First-principles data

compound & symmetry & case & method & remark & result \\
\hline
AgBiO2 & R-3m, #166 & - & revPBE+D3(BJ) & - & average electron effective mass 0.43 m_0 \\
Sc3In2AlN6 & P2/m, #10 & - & r2SCAN meta-GGA & - & average nearest-neighbor distance around Sc (CN = 6) 2.251 angstrom; average nearest-neighbor distance around In (CN = 6) 2.307 angstrom \\
Sb2AsS2 & C2/m, #12 & (110)-oriented surface, thickness t = 7.3 Å & revPBE+D3(BJ) & doubtful: it includes the strain energy of another functional's geometry & surface formation energy 0.9 J m-2 \\
In2Hf2O7 & C2/m, #12 & (010)-oriented surface, thickness t = 9.0 Å & DFT (PBEsol) & - & mean nearest-neighbor separation 1.980 angstrom; film thickness t from the outermost nuclear positions 8.139 angstrom; shortest interatomic distance d_min 1.930 angstrom \\
hafnium diselenide & - & two-dimensional crystal & DFT (PBEsol) & - & electron affinity 5.6 eV \\
HfSiSn2O8 & Immm & - & r2SCAN meta-GGA & - & average electron effective mass 0.31 m_0 \\
Sn3ZnO4 & Pmm2, #25 & two-dimensional crystal, 2L & LAK & - & calculated smallest valence-to-conduction band gap at the same k-point 1.551 eV \\
Hf4TiSnS12 & P-1, #2 & - & HSE06 hybrid DFT & - & calculated smallest valence-to-conduction band gap at the same k-point 1.288 eV \\
TiGeSi & Imm2, #44 & - & rev-vdW-DF2 & - & density of states within about 0.4 eV of the Fermi energy 0.580 states/eV per atom \\
bulk Janus 3R-MoSSe & - & two-dimensional crystal, 1 ML & DFT (PBE) & doubtful & electron affinity 3.6 eV \\
Mg4ZnO5 & C2/m & neutral O vacancy (next to 6 Mg), 30-atom cell & HSE06@PBE & - & calculated max. energy gap near EF 3.065 eV; calculated energy of the lowest unoccupied state relative to the highest occupied state 3.065 eV \\
Y2GeSiO7 & Cm, #8 & - & MACE-MPA-0+D3(BJ) (machine-learned potential) & - & shear modulus (VRH average) 49.51 GPa; polycrystalline Young's modulus (Hill) 131.6 GPa; frequency of the highest optical mode at Γ in the computed cell 968.6 1/cm; Poisson's ratio from the Hill-averaged bulk and shear moduli 0.329; speed of sound (longitudinal, polycrystalline) 6.725 km s⁻¹; transverse sound velocity vt of the polycrystalline aggregate 3.396 km s⁻¹ \\
Al2GaP2As & Imm2, #44 & (010)-oriented surface, thickness t = 17.6 Å & HSE06@PBE & - & ionisation energy 5.7 eV \\
CrTiHfN3 & Imm2, #44 & (010)-oriented surface, thickness t = 6.5 Å & r2SCAN meta-GGA & - & magnetization M 0.4 μB/atom \\
Cs2TiCl6 & Fm-3m & (111) surface, 17.6 Å film & PET-MAD-S 1.6 (machine-learned potential) & - & surface formation energy 0.1 J m-2 \\
IrPtSi2 & Pmn21, #31 & (100)-oriented surface, thickness t = 5.3 Å & r2SCAN+rVV10 & doubtful: it includes the strain energy of another functional's geometry & surface formation energy 2.3 J m-2 \\
Ca3Hg3As2P & P-62m & - & PET-OMAD-S (machine-learned potential) & - & formation energy from the elements -0.7 eV/atom \\
ordered GaSe0.75S0.25 & P3m1, #156 & neutral V_Se center (site 2 of 3), +2% biaxial strain in the (0001) plane, 32-atom supercell & RPBE+D3 & doubtful & calculated max. energy gap near EF 0.382 eV \\
ordered Ga0.5Al0.5Sb & R3m, #160 & neutral V_Ga center, supercell size: 28 atoms & DFT (PBE) & - & average displacement of first-nearest-neighbor atoms away from the defect site -0.281 angstrom; max. displacement of host atoms 0.296 angstrom \\
KAg2AsO4 & I-42m & - & PBE+D3 & doubtful: it includes the strain energy of another functional's geometry & formation energy from the elements -1.0 eV/atom \\
ReMoO6 & P4mm, #99 & vanadium at the Mo position, substituted fraction x = 1/4 & DFT (PBEsol) & doubtful: it includes the strain energy of another functional's geometry & ΔE_sub 0.0 eV \\
Si3C5 & P-43m & - & GFN1-xTB (tight binding) & - & volume 10 A^3/atom \\
wurtzite lithium fluoride & - & H_F center, substituted fraction x = 1/18 & DFT (PBEsol) & - & a-axis lattice constant 3.100 angstrom; unit-cell parameter c 4.795 angstrom; mean dopant-site bond length (CN = 4) 1.879 angstrom; volumetric strain based on volume per atom 0.006 % \\
Ge7C & Cm, #8 & (010)-oriented surface, thickness t = 5.7 Å & DFT (PBEsol) & - & calculated Eg 0.0 eV \\